First-principles data

Task: estimate the r2SCAN + spin-orbit coupling result for arsenopyrite (FeAsS).
Answer: spin splitting of the valence band 0.00 meV, VB spin-splitting coefficient α 0.00 eV Å, spin-splitting energy ΔE (CB) 0.00 meV and linear spin-splitting coefficient of the conduction band 0.00 eV Å

Q: What does r2SCAN + spin-orbit coupling give for RbLaCdCl$_6$ (P$\bar{3}$1c, #163)?
A: The spin splitting of the valence band is 0.00 meV, the VB spin-splitting coefficient α is 0.00 eV Å, the spin-splitting energy ΔE (CB) is 0.00 meV and the linear spin-splitting coefficient of the conduction band is 0.00 eV Å.